DFT results

Formula	Space group	Theory	net spin moment [μB per atom]
V2CrO6	Pc	r2SCAN+U	0.44
FeMnLiO3	C2221	r²SCAN	0.00
HgB2S4	Ama2	r2SCAN+rVV10	0.00
Mn2CuTlTe4	Cmcm	r2SCAN+rVV10	1.02